Calculated properties

Q: What does GGA-PBE give for an intermetallic Nb₂VSn(010) slab (Ama2) (7.3 Å thick layer)?
A: The electronic density of states near the Fermi level (within about 0.2 eV) is 1.143 states/eV per atom.

Task: estimate the HSE06@PBE result for a freestanding sheet of tin mercury selenide (SnHgSe₂) (Cm) (1L).
Answer: computed electronic band gap 1.96 eV